tetradymite-type Sb2Te2Se in R-3m, (01-18) surface, Te-terminated, with Sb beneath; r2SCAN+rVV10; E_surf 0.34 J/m²
bismuth tungsten oxide in Aea2, neutral tungsten vacancy, W-rich conditions; r²SCAN (remark: ends as O on W's site beside a vacancy of O); defect formation energy 13.24 eV